First-principles data

Task: estimate the revPBE0 result for C4H10N2O2 [Pnma] (+1.6% equibiaxial strain in (100), other strain components zero).
Answer: calculated smallest direct gap 6.938 eV

Task: estimate the HSE06+D3(BJ) result for NbW3Se6Te2 [P-6m2] (+0.8% uniaxial strain along [1-100]).
Answer: density of states within about 0.4 eV of the Fermi level 0.203 states/eV per atom